DFT results

a-InGaZnO4, In atom (bonded to 5 O; 3.18 Å from the defect) at an O vacancy holding two H (charge +2; as one H on metal and a hydroxyl; the missing O was bonded to 3 In and 1 Ga; nearest metals In at 2.1 Å, In at 2.2 Å, Ga at 2.3 Å, In at 2.4 Å and Ga at 3.4 Å); HSE06 on r²SCAN geometries (remark: such values missed their lab check, which had only other elements; a learned potential made the glass); quadrupole coupling C_Q of ¹¹⁵In 196 MHz